Computed values

hexagonal W3MoS8 (tungsten molybdenum sulfide) (P-6m2, No. 187), Sc substitutional on Mo, substitution level 1/4 by rVV10 (remark: doubtful: the moment doesn't fit the electron count, so bands are partly filled on this k-mesh) -> net spin magnetization integrated over the cell 1.128 μ_B, maximum local spin moment 0.179 μ_B
tetragonal In7As6Sb (I-4m2, No. 119), neutral In monovacancy (site 4 of 4), supercell of 28 atoms by GGA-PBEsol (remark: doubtful) -> net spin magnetization integrated over the cell 0.087 μ_B, maximum local spin moment 0.010 μ_B
trigonal Mg2Br3I (P3m1, No. 156), Au substitutional on Mg (next to 6 Br), substitution level 1/8 by PBE+D3 (remark: doubtful: the moment doesn't fit the electron count, so bands are partly filled on this k-mesh) -> net spin magnetization integrated over the cell 0.783 μ_B, maximum local spin moment 0.294 μ_B
trigonal TiSnS3Se (P3m1, No. 156), neutral S monovacancy (site 2 of 3), supercell of 24 atoms by HSE -> net spin magnetization integrated over the cell 2 μ_B, maximum local spin moment 0.637 μ_B
rhombohedral CrGaO3 (chromium gallium oxide) (R3c, No. 161), neutral Cr monovacancy, supercell of 40 atoms by GGA-PBEsol -> net spin magnetization integrated over the cell 18 μ_B, maximum local spin moment 2.711 μ_B
orthorhombic CdZnO2 (cadmium zinc oxide) (Pmn2_1, No. 31), Fe substitutional on Zn, substitution level 1/8 by r²SCAN (remark: doubtful: the moment doesn't fit the electron count, so bands are partly filled on this k-mesh) -> net spin magnetization integrated over the cell 4.963 μ_B, maximum local spin moment 3.663 μ_B
wurtzite boron monophosphide (P6_3mc, No. 186), neutral B monovacancy, supercell of 36 atoms by GGA-PBE (remark: doubtful: the moment doesn't fit the electron count, so bands are partly filled on this k-mesh) -> net spin magnetization integrated over the cell 0.621 μ_B, maximum local spin moment 0.190 μ_B
MoPO5 (P4/n), Ge substituting for P, 1 in 4 by r²SCAN -> net spin magnetization integrated over the cell 3 μ_B, maximum local spin moment 0.656 μ_B
GeSi3 (P3m1), neutral Ge vacancy (site 3 of 4), 48-atom cell by GGA-PBEsol (remark: doubtful) -> net spin magnetization integrated over the cell 0.480 μ_B, maximum local spin moment 0.039 μ_B
SnSi6C7 (R3m), B substituting for C (site 2 of 7), 4.76% B by LDA (remark: doubtful) -> net spin magnetization integrated over the cell 0.118 μ_B, maximum local spin moment 0.024 μ_B
rhombohedral SnSi7 (tin silicide) (R3, No. 146), neutral Sn monovacancy, supercell of 32 atoms by r²SCAN (remark: doubtful: the moment doesn't fit the electron count, so bands are partly filled on this k-mesh) -> net spin magnetization integrated over the cell 0.667 μ_B, maximum local spin moment 0.052 μ_B
orthorhombic ZrO2 (zirconium oxide) (Ccce, No. 68), Nb substitutional on Zr, +2% biaxial strain in the (110) plane, 1/8 doping by LDA -> net spin magnetization integrated over the cell 0.998 μ_B, maximum local spin moment 0.683 μ_B